r2SCAN with spin–orbit coupling run on Sr5Bi3F [I4/mcm] (remark: The undoped crystal's own electrons and holes change the coefficient by 10 μV/K or more up to 10¹⁸ per cm³ at 300 K, up to 10¹⁹ at 600 K and up to 10¹⁹ at 900 K, and the second set's often at heavier doping and lower temperature too. Those values hang on the gap, and on giving electrons and holes the same relaxation time. r2SCAN usually makes a gap too narrow. HSE06 gives these bands a gap of 0.01 eV) finished: Seebeck coefficient S_a of the undoped material at 300 K = 38 uV/K, Seebeck coefficient S_a of the undoped material at 600 K = 73 uV/K, Seebeck coefficient S_a of the undoped material at 900 K = 81 uV/K, undoped thermopower at 300 K with ∇T along c = -226 uV/K, undoped thermopower at 600 K with ∇T along c = -214 uV/K, undoped thermopower at 900 K with ∇T along c = -213 uV/K
HSE06 with spin–orbit coupling run on CaCuScTe₂Se [Cmcm] finished: thermopower S (undoped, T = 600 K) = 59 uV/K, thermopower S (undoped, T = 900 K) = 38 uV/K